Calculated properties

- BaSnF6 (space group Cmme): r²SCAN E_f -3.29 eV atom⁻¹
- Hg₄Rb₃CsBr₁₂ (space group R32, #155): r²SCAN+rVV10 E_f -1.02 eV atom⁻¹
- KFeH₂P₂O₆ (space group P6₃mc, #186): r²SCAN+U E_f -1.92 eV atom⁻¹
- Zn₃TiSc₂ (space group P4/mmm, #123): r²SCAN E_f -0.34 eV atom⁻¹
- Ti₃Cu₂P₆TeO₂₄ (space group R3, #146): r²SCAN E_f -2.32 eV atom⁻¹
- Al₂Au₂Zr (space group P4/nmm, #129): r²SCAN E_f -0.55 eV atom⁻¹
- SrSbS₃ (space group Pnma, #62): r²SCAN E_f -1.12 eV atom⁻¹
- Ni₂CoV₃ (space group P4/mmm, #123): r²SCAN E_f -0.13 eV atom⁻¹